Simulation summary

Calculations on LaIrGe (space group P2₁3) with PBE yield a formation energy of -0.82 eV/atom.